Calculated properties

subsurface interstitial O under the Si/Ti-terminated TiSi(210) surface (axes b < c < a, the most weakly bound atom of an adsorbed layer of 10.3 O atoms/nm² (10 per cell), with the others left on the surface, most stable site up to 2.15 Å deep) was studied in rev-vdW-DF2, where its vibrational frequency of O in the fixed host (lowest of three modes) equals 389 cm⁻¹, its vibrational frequency of O in the fixed host (middle of three modes) equals 494 cm⁻¹ and its vibrational frequency of O in the fixed host (highest of three modes) equals 666 cm⁻¹.

Within rev-vdW-DF2, the transition state for diffusion of O into the stepped Rh(211) surface (end states: most stable surface site and most stable subsurface site down to 2.15 Å, moving atom: the most weakly adsorbed of 7 O per cell (9.9 nm⁻²), others remain adsorbed) (remark: rough, as the saddle is mainly a motion of other atoms; the saddle leads to a state with another adatom moved) is found to have a vibrational frequency of O in the fixed host (lower of two modes across the path) of 434 cm⁻¹ and a vibrational frequency of O in the fixed host (higher of two modes across the path) of 617 cm⁻¹.